{"compound": "hexagonal GaN", "system": "N self-interstitial, charge +2, C1 but nearly Cs symmetry, local vibrational mode: the highest of 3, mainly a stretch of N-N", "method": "r²SCAN", "isotope shift of the harmonic wavenumber (¹⁵N in place of ¹⁴N at the defect's N) [cm-1]": -30.1, "isotope shift of the harmonic wavenumber (¹⁵N in place of ¹⁴N at an N 1.19 Å from the defect's N) [cm-1]": -29.4}
{"compound": "diamond-cubic Ge", "space_group": "Fd-3m", "system": "interstitial H next to interstitial H, at the measured lattice, charge 0, Cs symmetry, local vibrational mode: the 4th highest of 4, mainly a rattling of the whole H2 molecule", "method": "r²SCAN", "remark": "the cell may be too small", "isotope shift of the harmonic wavenumber (D in place of H at both of the defect's H) [cm-1]": -188.6, "harmonic H/D wavenumber ratio (D in place of H at both of the defect's H)": 1.402}